Computed values

Task: estimate the DFT-PBE result for the (100) surface of GaAl4P3As2 (Imm2) (5.9 Å film).
Answer: electron affinity 5.03 eV

Q: What does PET-OMat-S (machine-learned potential) give for a (100) slab of RuGa₃ (#136) (12.8 Å slab)?
A: The surface energy is 1.75 J/m².

Q: What does r²SCAN+D3(BJ)-ATM give for Mg₁₂Zn₁₂S₁₁ClSe₁₂ (#156) (remark: doubtful: the moment doesn't fit the electron count, so bands are partly filled on this k-mesh)?
A: The largest spin moment on one atom is 0.020 μB.

Q: What does PW91 give for MgZnHf₄N₆I₂ (#139) (remark: doubtful)?
A: The density of states within about 0.4 eV of the Fermi level is 0.210 states/eV per atom.

Q: What does rev-vdW-DF2 give for a neutral B interstitial in Hf3Ge2 (P4/mbm) (30-atom cell)?
A: The density of states within about 0.4 eV of the Fermi level is 0.559 states/eV per atom.

Task: estimate the DFT-PBE result for a (100) slab of AlGa₂N₃ (#44) (9.5 Å slab).
Answer: ionization potential 5.70 eV

Q: What does DFT-r2SCAN give for a (110) slab of B1 cadmium oxide (11.8 Å slab) (remark: doubtful)?
A: The density of states within about 0.2 eV of the Fermi level is 0.074 states/eV per atom.

Q: What does PET-OMat-S (machine-learned potential) give for TaNbCN (#25)?
A: The volume is 11.2 Å³ per atom.

Task: estimate the DFT-PBE result for a (112̄0) slab of Ge₅Si₂C (#156) (9.4 Å slab) (remark: doubtful: it includes the strain energy of another functional's geometry).
Answer: surface energy 0.18 J/m²

Q: What does PBEsol+D3 give for a two-dimensional crystal of Cu₃Bi₂ (#164) (1L) (remark: doubtful)?
A: The density of states within about 0.2 eV of the Fermi level is 0.347 states/eV per atom.

Task: estimate the DFT-PBEsol result for Cr substituting for Ni in NiCO3 (R-3c) (1 in 8) (remark: doubtful: the moment doesn't fit the electron count, so bands are partly filled on this k-mesh).
Answer: net spin moment of the cell 1.623 μB and largest spin moment on one atom 2.857 μB

Task: estimate the DFT-PBE result for the (100) surface of Li3PS4 (I-42m) (14.0 Å film).
Answer: ionization potential 5.79 eV

Q: What does DFT-PBE give for a (101̄0) slab of wurtzite indium antimonide (8.0 Å slab) (remark: doubtful: it includes the strain energy of another functional's geometry)?
A: The surface energy is 0.32 J/m².

Task: estimate the PET-OMat-S (machine-learned potential) result for TiTaGe₂ (#38) (remark: doubtful).
Answer: lowest optical phonon at the zone centre (negative if imaginary) 104.1 cm⁻¹

Q: What does DFT (LDA) give for a neutral S-site vacancy (site 2 of 3) in a sheet of Sn₃SiS₈ (cell size N_atoms = 24) (remark: doubtful)?
A: The electron affinity is 5.53 eV.

Q: What does DFT-PBEsol give for a (001) slab of PdF2-type magnesium fluoride (9.9 Å slab)?
A: The ionization potential is 8.26 eV.